Simulation summary

GaInO4Zn [R3m, No. 160], point defect Ce_Ga, ordered approximant, net defect charge +1 e by HSE (remark: its small supercell probably lowers the symmetry) → distance from Ce to O (the 3 nearest O) 2.12 Å, stretching force constant between Ce and O (the 3 nearest O) 11.0 eV/Å², distance from Ce to O (the 4th nearest O) 2.13 Å, stretching force constant between Ce and O (the 4th nearest O) 9.0 eV/Å², distance from Ce to O (the 5th nearest O) 2.14 Å, stretching force constant between Ce and O (the 5th nearest O) 7.8 eV/Å²